First-principles data

Calculations on a (11-20)-oriented Zn2Au4YMg surface (space group R-3m) (9.0 Å slab) with DFT (r2SCAN) yield a WF of 4.28 eV.

With SOGGA11, we obtain for Y replacing Ba (Y(Ba)) in BaRb2O2 (space group C2/m) (substitution level 1/7) (remark: doubtful) a net magnetic moment of the simulation cell (spin only) of 0.000 μB and a largest on-site spin moment of 0.000 μB.

With CAM-B3LYP, we obtain for Al4InAs4Sb (space group Cm) a calculated band gap of 3.88 eV.

Calculations on Ga replacing Mn (Ga(Mn)) (11-fold site) in Mn2Ge (space group P6_3/mmc) (substitution level 1/24) with DFT (r2SCAN) yield a lattice parameter along the a axis of 4.260 Å, a cell length c of 5.323 Å, an average distance from the dopant site to its 11 nearest neighbors of 2.692 Å and an atomic volume change ΔΩ/Ω0 of 1.317 %.

Calculations on a (11-20)-oriented TiZrB4 surface (space group P6/mmm) (7.7 Å slab) with hybrid DFT (HSE06) yield a density of states within about 0.2 eV of the Fermi energy of 0.275 states/eV per atom.

With DFT (r2SCAN), we obtain for a neutral Cu vacancy (V(Cu)) (site 1 of 3) in Ga3Cu4AuY2 (space group P-4m2) (cell size N_atoms = 30) an average outward displacement of the defect's nearest neighbors of -0.272 Å and a maximum displacement of a host atom from its unrelaxed position of 0.303 Å.

With PBEsol+DMFT, we obtain for a (1 1 0)-oriented CuMo surface (space group P4/mmm) (3.6 Å slab) a largest lasting magnetic moment of any d shell in the paramagnetic regime of 0.128 μB, a max. d-shell μ_inst of 1.828 μB and a m*/m_band of 1.133.

Calculations on RbCs3Br4F4 (space group Amm2) with mBEEF (remark: doubtful: it includes the strain energy of another functional's geometry) yield a formation energy per atom of -2.03 eV/atom.

Calculations on a sheet of V2Te3 with WC yield a density of states within about 0.4 eV of the Fermi energy of 0.683 states/eV per atom.

Calculations on Sr3Zn2Sn4 (space group C2/m) with DFT (r2SCAN) yield a formation energy per atom of -0.58 eV/atom.

With HSEsol+SOC, we obtain for a 2D form of Pt3SnS2Se6 (remark: doubtful) an ionization potential (IP) of 6.14 eV.

Calculations on a sheet of HfTiVSe6 (space group Cm) (1 layer) with rVV10 yield a density of states within about 0.2 eV of the Fermi energy of 0.492 states/eV per atom, a near-EF spin polarization of 78.77 % and a largest on-site spin moment of 1.188 μB.

With DFT (r2SCAN), we obtain for a sheet of Pt2S3Se an electron affinity of 4.55 eV.

With r²SCAN+SOC, we obtain for Ge replacing In (Ge(In)) (11-fold site) in In4Ag6Sr (space group P3) (substitution level 1/12) a density of states within about 0.4 eV of the Fermi energy of 0.358 states/eV per atom.

Calculations on a (10-10)-oriented Pt2Ca surface (space group P6_3/mmc) (9.3 Å slab) with DFT (r2SCAN) yield a surface formation energy of 1.39 J/m2.

With DFT-PBEsol, we obtain for Sn replacing Ir (Sn(Ir)) in IrTiSi (space group Pnma) (substitution level 1/8) a density of states within about 0.4 eV of the Fermi energy of 0.603 states/eV per atom.